First-principles data

At the r2SCAN (VASP) level, Sb on As's site at the coherent twin boundary on (111) in BAs in F-43m (a rotation twin, charge 0) shows a Bader charge on Sb at the site closest to the fault plane of 0.5 e, a minimum Sb–B separation for the site nearest the fault plane of 2.205 Å, an off-center displacement of Sb at the site closest to the fault plane of 0.01 Å, an antimony Bader net charge away from the fault (bulk-like site) of 0.5 e, a minimum Sb–B distance far from the fault plane of 2.203 Å and a Sb off-site displacement (far from the fault plane) of 0.00 Å.

At the rev-vdW-DF2 level, the reaction CH2C(O)CHC(CH2)O* + O* → CH2C(O)CHC(CH)O* + OH* on Ru(10-11) shows a r(C···H) of the scissile bond in the transition structure of 1.57 Å, a H-O separation at the saddle point for the nascent bond of 1.12 Å, a magnitude of the imaginary frequency at the transition state in the rigid-slab approximation of 938 cm⁻¹, a net atomic Bader charges summed over the adsorbate in the transition state of -1.82 e and a ΔE_ZPE‡ for the forward reaction of -0.16 eV.

At the ωB97M(2)//PBE0-D3(BJ) level, the gas-phase reaction cyclo[CH(SiH3)CHCHCHCH] → CpH + SiH2 (remark: the same calculation in ωB97M-V missed its lab check on main-group barriers) shows an Eyring activation enthalpy at 298 K (single step) of 291.7 kJ mol⁻¹.

At the hybrid DFT (HSE06) level, a stack of amorphous HfO2 between Ti3AlC(001) electrodes (interface 1) (remark: one small model of the interface; run without spin; this method failed its lab check on electron barriers) shows a barrier for holes between the metal Fermi level and the oxide valence band edge of 4.36 eV.

According to HSE06-D3(BJ)//r2SCAN+rVV10 with a ωB97M-V cluster correction, the reaction O-SiH(NMe2)2* + NH2 → O-SiH(NMe2)(NMeCH2)* + NH3 (hydrogen abstraction by a radical; following O-H* + SiH(NMe2)3 → O-SiH(NMe2)2* + HNMe2; the grafted Si is bonded to one O of the surface) on SiO2(101) (α-cristobalite, 4.9 single silanols/nm²) (computational cell spanning 1.63 nm^2) (remark: not checked against measurements; no other adsorption site was searched) has an E_ads before reaction (negative = bound) of -0.22 eV.

According to DFT (LDA), Ce-doped polar orthorhombic ZrO2 (Pca2₁) with Ce on 6.25% of cation sites (mechanically free, single SQS configuration Zr30Ce2O64, uniform polarization flip, spacer layers turn polar and polar layers turn into spacers) (remark: not checked against measurements) has a polarization switching barrier of 26.6 meV per formula unit, a ΔE between final and initial polarization states, E_final − E_initial, with dopants kept on their original sites of 0.0 meV per formula unit and a Psp (half the switching charge along c) of 53.2 μC/cm².

According to RPBE, Mn at the Rh(111)/3C-SiC(111) coincidence interface with Si-terminated SiC (interfacial solute density of one atom per 0.75 nm², 4:3 surface cells in coincidence at 30°, SiC side strained by 0.7% and 0.7%) (remark: the same calculation in r2SCAN missed its lab check; an idealized interface, with no sites tried inside the SiC; the conductor would break within itself first; includes a transfer of charge that parted faces wouldn't have) has a ΔW_sep per solute atom (Rice-Wang), solute on the SiC fracture surface, negative for embrittlement of 0.59 eV.

According to scalar-relativistic Hartree-Fock, an isolated neutral Rh–Hg atom pair (different orbitals for different spins, lowest state found) (remark: unlike r2SCAN's) has a net number of unpaired spins at a separation of 0.45 Å of 3, a net number of unpaired spins at a separation of 1.2 Å of 5, a net number of unpaired spins at a separation of 2 Å of 3, a net number of unpaired spins at a separation of 2.2 Å of 3 and a net number of unpaired spins at a separation of 2.4 Å of 3.

At the harmonic transition-state theory on rev-vdW-DF2 level, the decomposition of surface-bound COOH to surface-bound COH and oxygen adatom on Rh(111) (remark: this method missed its lab check on barriers) shows a log10 kf(200 °C) in s⁻¹ of -2.9, a log10 kf(300 °C) in s⁻¹ of -0.2, a log10 kf(400 °C) in s⁻¹ of 1.8 and a log10 of the site-normalized backward rate constant in s⁻¹ at unit coverages, 300 °C of -1.7.

According to hybrid DFT (HSE06), DB_Si (Ge2Si back-bond configuration) near the Si0.75Ge0.25(001)/SiO2/HfO2 interface (Si0.75Ge0.25 at the in-plane lattice constant of Si) (0.6 Å into the Si0.75Ge0.25 from interface 4, the lower (001) face of Si0.75Ge0.25 against SiO2, total charge 0, reaction: Si-H → bare Si + H on a nearby anion) (remark: one path at one site in one model; this method missed its lab check) has a forward activation energy of 2.25 eV.

At the DD-r2SCAN level, a vacancy of In in InGaZnO4 in P2/m (with its cations ordered, in its lowest form at each charge) (remark: not checked against measurements) shows a relaxation volume for q = -3, EF at the VBM of 1.5 Å3, a relaxation volume at charge -3, Fermi level at the bottom of the conduction band of -9.5 Å3, a sensitivity of the defect formation energy to biaxial tensile strain in the (001) plane, charge state -3, electron chemical potential at the VBM of -60 meV/% and a dE^f/dε under [100] uniaxial tension, charge state -3, EF = EV of -2 meV/%.

At the hybrid DFT (HSE06) level, a substitutional nitrogen impurity (N_O) in an amorphous oxide of In and Zn in the atomic ratio 1:3 (at the oxygen position bound to zinc at 1.97, 1.99 and 2.06 Å and to indium at 2.22 Å before defect formation) (remark: a learned potential made the glass; not checked against measurements, and a related check on crystals missed; a single hole may be bound too weakly; one site in one model) shows an effective correlation energy U_eff of -0.24 eV.

At the r2SCAN+rVV10//rev-vdW-DF2 level, the elementary step Al(N(CH3)2)2* + RhF6* → Al(N(CH3)2)2F* + RhF5* on RhAl(110) with mixed Al/Rh termination (remark: the same calculation in rev-vdW-DF2 missed its lab check; the path may rise further; a lower minimum lies just before the saddle; only an estimate, as no saddle converged; further bonds break past the saddle; the top lies below the separated reactants or products) shows an activation barrier with respect to the separately adsorbed reactants of -0.49 eV.

According to r2SCAN+rVV10, a surface O atom (bonded to 2 Hf, and to Mo of the adsorbate; level with the adsorbate-free surface's top heavy atom) beside intact adsorbed MoO2Cl2 on pristine (001) facet of m-HfO2 (adsorbate coverage of 0.95 per nm²) (remark: the surface is metastable, as it has a lower form; partly dissociated, with a bond stretched by over 18%; at best metastable, as a reacted form is lower; a bond of the surface opens) has a min. O-Hf bond distance of 1.98 Å, a largest bonded O–Hf distance of 2.09 Å and a distance from surface O to the bonded Mo atom of the adsorbate of 2.19 Å.

According to r2SCAN+rVV10, a surface Si atom (bonded to 3 N, and to O of the adsorbate; 2.3 Å below the adsorbate-free surface's top heavy atom) beside reacted Mo(CO)6 (turned into C6H2MoNO6 (with NH2 from the slab, on Si)) on a-Si3N4 with 4.3 NH2 sites and 4.3 NH sites per nm² of surface (adsorbate coverage of 0.86 per nm²) (remark: one small patch, and a learned potential made the glass; the surface is metastable, as it has a lower form; other products may be lower) has a min. Si-N bond distance of 1.68 Å, a largest bonded Si–N distance of 1.70 Å and a distance from surface Si to the bonded O atom of the adsorbate of 1.67 Å.

At the HSE06//r2SCAN+rVV10 level, the removal of one surface atom as SiCl4(g) on Si(100) slab with Cl surface coverage of 6.8 atoms per square nanometre, built from the bare p(2×2) surface with buckled dimers (in-plane supercell area: 1.18 nm2) (remark: not checked against measurements; an upper bound) shows a lowest-energy removal cost among the sites examined, any ligands taken off the surface of 5.40 eV.